Simulation summary

[hybrid DFT (HSE06)] CaCu2AlS4 (space group I-42m), neutral antisite S on the Al sublattice (S_Al), 32-atom cell: near-Fermi-level density of states (DOS, window half-width ≈ 0.4 eV) = 0.220 states/eV per atom
[WC] Ba3Al5 (space group P63/mmc), substitutional Ga on the Al site (Ga_Al) (3-fold site), 1 in 20: near-Fermi-level density of states (DOS, window half-width ≈ 0.4 eV) = 0.497 states/eV per atom
[DFT (r2SCAN)] Ca2CuZn4Ge3 (space group C222), Si substituting for Ge (4-fold site), 1 in 9: near-Fermi-level density of states (DOS, window half-width ≈ 0.4 eV) = 0.248 states/eV per atom
[r2SCAN+SOC] La2Ag3GaAl4 (space group P-4m2): near-Fermi-level density of states (DOS, window half-width ≈ 0.4 eV) = 0.447 states/eV per atom
[DFT (PBEsol)] Ti2WRu6Al3 (space group P-3m1), Ag substituting for Ti, 1 in 6: near-Fermi-level density of states (DOS, window half-width ≈ 0.4 eV) = 0.346 states/eV per atom
[MVS] Ni7Ge4 (space group P-6m2), neutral vacant Ni site (Va_Ni) (site 1 of 4), 33-atom cell: near-Fermi-level density of states (DOS, window half-width ≈ 0.4 eV) = 0.534 states/eV per atom
[r2SCAN+rVV10] ZrWMo2S8 (space group P-6m2), substitutional Re on the Mo site (Re_Mo), 1 in 6: near-Fermi-level density of states (DOS, window half-width ≈ 0.4 eV) = 0.253 states/eV per atom
[DFT (r2SCAN)] AlB2 (space group P6/mmm), substitutional Sn on the Al site (Sn_Al), 1 in 8: near-Fermi-level density of states (DOS, window half-width ≈ 0.4 eV) = 0.136 states/eV per atom